Within rev-vdW-DF2, the reaction Ru(CH2C(CH)CH2)(CO)3* → Ru(CO)3* + CH2C(CH)CH2* on Ru(0001) precovered with 12.6 O per nm² (in-plane cell area 1.59 nm²) (remark: the barrier may be too high, as the path starts above the reactants' lowest state) is found to have a Ru-C distance in the transition state (breaking bond) of 3.20 Å, a magnitude of the transition state's imaginary frequency (rigid slab) of 32 cm-1, a net Bader charge on the adsorbate in the transition state of 0.50 e and a zero-point correction to the forward barrier of -0.01 eV.